## RuRh3Pt12 (P4/mmm, #123)
DFT-r2SCAN results
closest Pt–Pt contact distance: 2.75 angstrom
Ru–Pt nearest-neighbor distance: 2.75 angstrom
Rh–Pt nearest-neighbor distance: 2.76 angstrom

## Pd4Au2Ga (P1, #1)
DFT-r2SCAN results
Pd–Ga nearest-neighbor distance: 2.43 angstrom
Au–Ga nearest-neighbor distance: 2.63 angstrom
Pd–Au nearest-neighbor distance: 2.74 angstrom
closest Pd–Pd contact distance: 2.74 angstrom
closest Au–Au contact distance: 2.76 angstrom

## MnPtGa (P-6m2, #187)
DFT-r2SCAN results
Pt–Ga nearest-neighbor distance: 2.48 angstrom
closest Mn–Mn contact distance: 2.86 angstrom

## TiMnPt6 (P4/mmm, #123)
DFT-r2SCAN results
closest Pt–Pt contact distance: 2.75 angstrom
Ti–Pt nearest-neighbor distance: 2.75 angstrom
Mn–Pt nearest-neighbor distance: 2.77 angstrom